We ran TM on Au substituting for Pd in In$_{4}$CuPd (I422) (dopant: Au, 25%) and found that its electronic DOS in a window of about ±0.4 eV centered on the Fermi energy is 0.377 states/eV per atom. We ran DFT-r2SCAN on Eu substituting for Sr in CaSrN$_{4}$ (C2) (1 out of 4) (remark: doubtful: the cells may be in different spin or electronic states, so their differences needn't come from the stated change) and found that its electronic DOS in a window of about ±0.4 eV centered on the Fermi energy is 0.295 states/eV per atom. When a neutral Pd-on-Fe antisite defect in Ni$_{3}$Pd$_{3}$FeMn (P4mm) (32-atom supercell) is calculated with DFT-r2SCAN, the electronic DOS in a window of about ±0.4 eV centered on the Fermi energy is 0.658 states/eV per atom, the spin polarization around the Fermi energy is -52.73 %, the total spin moment m$_{s}$ of the cell is 37.9 μB and the largest local magnetic moment (spin contribution) is 4.112 μB. We ran DFT-r2SCAN on a neutral Cu-on-Ga antisite in Sc4Pd2CuGa (R-3m) (32-atom cell) and found that its electronic DOS in a window of about ±0.4 eV centered on the Fermi energy is 0.617 states/eV per atom.